Calculated properties

| Compound | Space group | Functional | Calculated density [g/cm3] | E$_{hull}$ (compound itself excluded from the hull) [meV per atom] | E$_{coh}$ per atom [eV atom⁻¹] | expt. |
|---|---|---|---|---|---|---|
| NaSbF$_4$ | P2$_1$/c | r²SCAN+rVV10 | 4.17 | 0 | 3.96 | density = 3.83 g/cm³ |
| La2CuNbO6 | P21/c | r2SCAN | 6.44 | 93 | 6.50 | - |